Simulation summary

Calculations on SrCuSb in P-6m2 with r2SCAN+rVV10 yield an ωp of 1.94 eV, a r.m.s. Fermi speed of 4.26 ×10⁵ m/s, an electrical resistivity times electron MFP of 62.6 ×10⁻¹⁶ Ω m², an ωp,min of 1.45 eV, a ħω_p (max) of 2.14 eV and a product of resistivity and electron mean free path along the most favourable axis of 56.6 ×10⁻¹⁶ Ω m².
As measured, Na (Im-3m) has a plasma energy of 5.71 eV (bcc, optical). Calculations on body-centered cubic Na with DFT (r2SCAN) yield an ωp of 6.11 eV, a r.m.s. Fermi speed of 10.9 ×10⁵ m/s and an electrical resistivity times electron MFP of 14.3 ×10⁻¹⁶ Ω m².
With r2SCAN+rVV10, we obtain for Ag2ScSn3Te6 in C2/m an ωp of 2.39 eV, a r.m.s. Fermi speed of 4.93 ×10⁵ m/s, an electrical resistivity times electron MFP of 47.6 ×10⁻¹⁶ Ω m², an ωp,min of 2.32 eV, a ħω_p (max) of 2.42 eV and a product of resistivity and electron mean free path along the most favourable axis of 43.7 ×10⁻¹⁶ Ω m².
Calculations on CaSc5Se6 in C2/m with DFT (r2SCAN) yield an ωp of 3.94 eV, a r.m.s. Fermi speed of 4.97 ×10⁵ m/s, an electrical resistivity times electron MFP of 16.8 ×10⁻¹⁶ Ω m², an ωp,min of 3.30 eV, a ħω_p (max) of 4.45 eV and a product of resistivity and electron mean free path along the most favourable axis of 13.4 ×10⁻¹⁶ Ω m².
With DFT (r2SCAN), we obtain for RuRh3 in P4/mmm an ωp of 8.92 eV, a r.m.s. Fermi speed of 5.91 ×10⁵ m/s, an electrical resistivity times electron MFP of 3.90 ×10⁻¹⁶ Ω m², an ωp,min of 8.45 eV, a ħω_p (max) of 9.14 eV and a product of resistivity and electron mean free path along the most favourable axis of 3.65 ×10⁻¹⁶ Ω m².
With DFT (r2SCAN), we obtain for MnIrCuGa in F-43m an ωp of 4.42 eV, a r.m.s. Fermi speed of 5.81 ×10⁵ m/s and an electrical resistivity times electron MFP of 15.4 ×10⁻¹⁶ Ω m².
With DFT (r2SCAN), we obtain for HfRh2Ir in P4/mmm an ωp of 6.17 eV, a r.m.s. Fermi speed of 5.59 ×10⁵ m/s, an electrical resistivity times electron MFP of 7.69 ×10⁻¹⁶ Ω m², an ωp,min of 5.93 eV, a ħω_p (max) of 6.61 eV and a product of resistivity and electron mean free path along the most favourable axis of 6.83 ×10⁻¹⁶ Ω m².
With DFT (r2SCAN), we obtain for Sc3CoIr2Sn3 in P-62m an ωp of 2.78 eV, a r.m.s. Fermi speed of 4.04 ×10⁵ m/s, an electrical resistivity times electron MFP of 28.2 ×10⁻¹⁶ Ω m², an ωp,min of 2.13 eV, a ħω_p (max) of 3.76 eV and a product of resistivity and electron mean free path along the most favourable axis of 18.7 ×10⁻¹⁶ Ω m².